| Crystal | Case | Method | Remark | ¹⁷O C_Q [MHz] |
|---|---|---|---|---|
| low-density a-InGaZnO4 (ρ = 5.24 g/cm³) | O atom (bonded to 1 In, 1 Ga and 1 Zn; 3.52 Å from the defect) at an O vacancy (charge +2; the missing O was bonded to 1 In, 1 Ga and 1 Zn; nearest metals In at 2.2 Å, Zn at 2.7 Å, Ga at 2.8 Å, Zn at 3.0 Å and Zn at 3.2 Å) | LAK on r2SCAN geometries | such values missed their lab check; a learned potential made the glass | -4.16 |